the gas-phase conversion of MoOF₄ to MoO(OOH)F₃ via protonolysis by H₂O₂ with release of HF was studied in ωB97X-D3(BJ), where its reaction entropy at 298 K and 1 bar equals -13.3 J/(mol K) and its zero-point contribution to the reaction enthalpy equals -5.1 kJ/mol.
Within r2SCAN+rVV10//rev-vdW-DF2, the surface reaction Mo(NH₃)(PF₃)₃(ads) → Mo(NH₃)(PF₃)₂(ads) + PF₃(ads) on Mo/N-terminated β-Mo₂N(001) (remark: the same calculation in rev-vdW-DF2 missed its lab check; a lower path, on which other bonds change too, may exist; only an estimate, as no saddle converged) is found to have an activation barrier from the adsorbed reactant of 0.55 eV.